Q: What does r2SCAN meta-GGA give for TiNbMn4SnSb in P4/mmm?
A: The density ρ is 7.63 g/cm³, the energy relative to competing phases is 53 meV/atom, the E_coh is 3.90 eV/atom and the DOS(EF) is 0.37 per eV per atom.

Q: What does r2SCAN meta-GGA give for Ta3Ni2Ga in C2/m?
A: The density ρ is 13.66 g/cm³, the E_coh is 6.20 eV/atom and the DOS(EF) is 0.78 per eV per atom.

Task: estimate the r2SCAN meta-GGA result for CoWN2 in P6_3/mmc.
Answer: density ρ 11.65 g/cm³, E_coh 5.92 eV/atom and DOS(EF) 0.015 per eV per atom

Q: What does r2SCAN+rVV10 give for CoS in P63mc?
A: The density ρ is 4.28 g/cm³ and the E_coh is 4.50 eV/atom.
As measured, CoS (P63/mmc) has a density of 5.45 g/cm³ (sulfur-rich CoS1+x, x = 0.04-0.13) and a cohesive energy of 4.1 eV per atom.

Q: What does r2SCAN-L give for γ-cuprous bromide?
A: The density ρ is 5.22 g/cm³.
When CuBr (F-43m) is measured, the density is 5.26 g/cm³ (sphalerite, shock-synthesized, metastable contracted cell).

Task: estimate the r2SCAN meta-GGA result for BaRu2O5 in R3m.
Answer: density ρ 6.84 g/cm³, energy relative to competing phases 30 meV/atom, E_coh 5.30 eV/atom and DOS(EF) 0.25 per eV per atom

Task: estimate the r2SCAN meta-GGA result for Mg2NBr in R-3m.
Answer: density ρ 3.88 g/cm³, energy relative to competing phases 78 meV/atom and E_coh 3.53 eV/atom

Task: estimate the r2SCAN meta-GGA result for Sc2ZrNi3Si3 in P-6m2.
Answer: density ρ 5.55 g/cm³, energy relative to competing phases 69 meV/atom, E_coh 5.48 eV/atom and DOS(EF) 0.56 per eV per atom

Task: estimate the DFT (PBEsol) result for V9InSn2 in P-3c1.
Answer: density ρ 7.61 g/cm³, energy relative to competing phases 46 meV/atom and DOS(EF) 1.64 per eV per atom

Task: estimate the r2SCAN+rVV10 result for AgScTe3 in Cmcm (non-spin-polarized).
Answer: density ρ 5.75 g/cm³, E_coh 3.61 eV/atom and DOS(EF) 0.145 per eV per atom

Q: What does r2SCAN+U give for Ga2Mo4O9 in P-3?
A: The density ρ is 6.59 g/cm³ and the energy relative to competing phases is 22 meV/atom.

Q: What does r2SCAN+U+rVV10 give for Cu3Cr2F17 in P2/c?
A: The density ρ is 4.15 g/cm³ and the energy relative to competing phases is 5 meV/atom.

Q: What does HSE06 hybrid DFT give for K10MgSc8GeS20 in P2?
A: The density ρ is 2.70 g/cm³ and the energy relative to competing phases is 49 meV/atom.

Q: What does r2SCAN meta-GGA give for LiPbMnTa2S5 in P3m1?
A: The density ρ is 6.92 g/cm³, the energy relative to competing phases is 47 meV/atom, the E_coh is 4.99 eV/atom and the DOS(EF) is 0.16 per eV per atom.

Task: estimate the r2SCAN meta-GGA result for Al2Ge in I4/mmm.
Answer: density ρ 4.17 g/cm³, energy relative to competing phases 221 meV/atom, E_coh 3.47 eV/atom and DOS(EF) 0.40 per eV per atom

Q: What does r2SCAN+U+rVV10 give for FeO(OH) in Cm?
A: The density ρ is 3.67 g/cm³ and the energy relative to competing phases is 127 meV/atom.
When FeO(OH) (phase not stated) is measured, the density is 4.37 g/cm³.